Task: estimate the DFT-HSE06 result for copper hypophosphite (P2_1/c).
Answer: calculated energy gap 4.21 eV

Q: What does DFT-r2SCAN give for the (0 0 1) surface of LaNiRhGa2 (P4/nmm) (nonmagnetic calculation)?
A: The γ_surf is 1.24 J/m2.

Task: estimate the DFT-r2SCAN result for Cs8Cd7In8MoF48 (Cm).
Answer: ΔH_f -2.77 eV per atom

Task: estimate the DFT-r2SCAN result for the (2 -1 0) surface of Sr24Hf5MoO36 (P-3).
Answer: γ_surf 0.86 J/m2

Q: What does DFT-r2SCAN give for Dy2Cu2Sn (Cmmm)?
A: The density is 9.06 g/cc and the density of states at the Fermi energy is 0.677 per eV per atom.

Q: What does DFT-HSE06 give for BaBi2O5 (Cmcm)?
A: The calculated energy gap is 0.00 eV.

Task: estimate the DFT-r2SCAN result for silver tetracyanoaurate (P2/c).
Answer: shear modulus 5 GPa and Young modulus 14 GPa

Task: estimate the DFT-r2SCAN result for Au8Sc7NbS16 (C2/m).
Answer: density 5.77 g/cc, energy relative to competing phases 60 meV atom⁻¹ and cohesive energy (E_coh) 4.71 eV per atom